crystal; case; theory; remark; a-axis Born effective charge averaged over the Ba atoms [e]; mean Born charge of barium in the b direction [e]; Born effective charge along c averaged over all Ba ions [e]; a-axis Born effective charge averaged over the La atoms [e]; mean Born charge of lanthanum in the b direction [e]; Born effective charge along c averaged over all La ions [e]
BaTiO3 (perovskite, 8 f.u. cell, 1 La in place of Ba, 1 Ga in place of Ti); single SQS realization in space group R3m, no external stress, a ≤ b ≤ c in the pseudocubic frame; PBEsol on r2SCAN+rVV10 geometries; not checked against measurements; 2.81; 2.81; 2.81; 4.29; 4.29; 4.29